{"formula": "CH₄N₂O", "sg": "P-42₁m", "case": "external pressure of 3 GPa", "xc": "r²SCAN+D3(BJ)", "conduction-band effective mass [mₑ]": 0.75}
{"formula": "SrLa2Cu3Ag3", "sg": "P-62m", "case": "-1.6% uniaxial strain along [11-20]", "xc": "r2SCAN", "average Poisson strain [%]": 0.723}
{"formula": "Ge1 N4 Sn1 Zn2", "sg": "Pmn2₁", "xc": "PET-MAD-S 1.6 (machine-learned potential)", "bulk modulus B [GPa]": 163}
{"formula": "In1 P1 Te1 Zn1", "sg": "R3m", "xc": "MACE-MPA-0+D3(BJ) (machine-learned potential)", "lowest zone-center optical phonon frequency (negative if imaginary) [cm-1]": 47.08}
{"formula": "C2 Nb3 P2 Sc1", "sg": "P3m1", "case": "+1% [1-100] uniaxial strain", "xc": "r²SCAN+D3(BJ)", "DOS within ~0.2 eV of EF [states/eV per atom]": 0.218}
{"formula": "S3 Se1 Sn2 Sr2", "sg": "I4/mmm", "xc": "rSCAN", "remark": "doubtful: it includes the strain energy of another functional's geometry", "E_f [eV per atom]": -1.4}
{"formula": "C49 zirconium disilicide", "xc": "r2SCAN", "distance from Zr to its farthest first-shell neighbor [Å]": 2.981}
{"formula": "Ca1 Rh1 Se3", "sg": "Cmcm", "xc": "SevenNet-l3i5 (machine-learned potential)", "G_VRH [GPa]": 14.98, "VRH Young's modulus [GPa]": 41.34, "Poisson's ratio (Hill)": 0.379, "polycrystalline P-wave velocity [km/s]": 3.641, "speed of sound (shear waves, polycrystal) [km/s]": 1.605, "Debye temperature (elastic) [K]": 193.4}
{"formula": "Ba2IrNiCd4", "sg": "Amm2", "xc": "SevenNet-l3i5 (machine-learned potential)", "mean atomic volume [Å^3/atom]": 26}
{"formula": "B2 Fe2 Pt1", "sg": "P4/mbm", "xc": "BLYP", "magnetization M [Bohr magnetons per atom]": 0.8}
{"formula": "lead orthogermanate", "sg": "P2₁/c", "xc": "vdW-DF-C09", "calculated band gap [eV]": 2.6}
{"formula": "Li1 Na2 Se4 V1", "sg": "I-42m", "xc": "PBEsol", "conduction-band effective mass [mₑ]": 1.07}
{"formula": "Pd1 Sc1 Ti1", "sg": "P-62m", "xc": "r2SCAN", "E_f [eV per atom]": -0.5}
{"formula": "potassium carbodiimide", "sg": "C2/m", "xc": "optB86b-vdW", "mean atomic volume [Å^3/atom]": 18}
{"formula": "Hf1 Pd1 S6 Zr1", "sg": "P1", "case": "biaxial ε∥ = -1%, (010) plane", "xc": "HSE06+D3", "calculated minimum direct band gap [eV]": 1.597, "E(ε) − E(0) [meV atom⁻¹]": 2.406, "mean in-plane normal stress in the tension-positive convention [GPa]": -1.788}
{"formula": "Ni1 Si3 V1", "sg": "Cmmm", "xc": "r²SCAN+rVV10", "mean atomic volume [Å^3/atom]": 14}
{"formula": "In1 K1 S1", "sg": "Cmcm", "xc": "B3LYP", "calculated minimum direct band gap [eV]": 1.339}
{"formula": "ZrSnPt2S8", "sg": "C2/m", "xc": "PET-OMat-S (machine-learned potential)", "bulk modulus B [GPa]": 39}
{"formula": "Cs2PdH6", "sg": "Fm-3m", "case": "on the lattice of Rb2PdH6", "xc": "PET-MAD-S 1.6 (machine-learned potential)", "polycrystalline P-wave velocity [km/s]": 2.766, "speed of sound (shear waves, polycrystal) [km/s]": 0.779, "Debye temperature (elastic) [K]": 102.9}
{"formula": "Mo4 Ti3", "sg": "I4/mmm", "case": "external pressure of 10 GPa", "xc": "EAM (force field)", "mean atomic volume [Å^3/atom]": 16}
{"formula": "Mo2 Ni1 W2", "sg": "P1", "case": "biaxial ε∥ = +1.5%, (001) plane", "xc": "PBEsol", "remark": "doubtful: it relaxed to a cell whose proportions differ from the given one's by over 8%", "DOS within ~0.2 eV of EF [states/eV per atom]": 1.012, "E(ε) − E(0) [meV atom⁻¹]": 5.312, "mean in-plane normal stress in the tension-positive convention [GPa]": 3.980}
{"formula": "Ta2Nb2SiC2", "sg": "R3m", "xc": "PBEsol", "DOS within ~0.2 eV of EF [states/eV per atom]": 0.607}
{"formula": "HfSSe", "case": "sheet", "xc": "PBEsol", "electron affinity [eV]": 5.0}
{"formula": "O6 Sn1 Sr2 Zr1", "sg": "Pmm2", "xc": "r2SCAN", "remark": "doubtful", "mean atomic volume [Å^3/atom]": 14}
{"formula": "Sc2 Se2 Te1", "sg": "R3m", "xc": "r²SCAN+rVV10", "ρ [g/cm^3]": 4.836, "mean nearest-neighbour (NN) spacing [Å]": 2.736, "unit cell dimension a [Å]": 3.925, "cell length c [Å]": 28.99, "average distance from the Sc site to its 6 nearest neighbors [Å]": 2.782}
{"formula": "SiO2", "sg": "P6322", "case": "-2.4% uniaxial strain along [11-20], other dimensions held", "xc": "TASK", "median energy of optical transitions [eV]": 17.22}
{"formula": "Na1 O8 S2 Sc1", "sg": "C2/m", "xc": "MACE-MPA-0 (machine-learned potential)", "remark": "without LO-TO splitting", "highest phonon wavenumber at q = 0 (without LO–TO splitting) [cm-1]": 1226}
{"formula": "Fe4 Ga1 Zn1", "sg": "C2/m", "case": "spiral order, spins rotating in 120° steps", "xc": "PBEsol", "DOS within ~0.4 eV of EF [states/eV per atom]": 0.954, "maximum local spin moment [μB]": 2.060, "relative energy ΔE (FM start = 0) [meV per Fe atom]": 157.0}
{"formula": "As1 P1 U1", "sg": "P4/nmm", "xc": "AM05", "DOS within ~0.2 eV of EF [states/eV per atom]": 1.556, "spin polarization ratio near the Fermi energy [%]": 68.10, "maximum local spin moment [μB]": 1.228}
{"formula": "BaPd2Ga", "sg": "R-3m", "case": "-1.5% biaxial strain in the (0001) plane", "xc": "TASK", "DOS within ~0.2 eV of EF [states/eV per atom]": 0.419, "average Fermi velocity [10⁵ m/s]": 5.819}
{"formula": "As1 Cd1 I1", "sg": "P2₁/m", "xc": "r²SCAN+D3(BJ)", "bulk modulus B [GPa]": 21}
{"formula": "Bi1 O6 Ru2", "sg": "P-31m", "xc": "PBEsol", "remark": "without LO-TO splitting", "highest phonon wavenumber at q = 0 (without LO–TO splitting) [cm-1]": 591}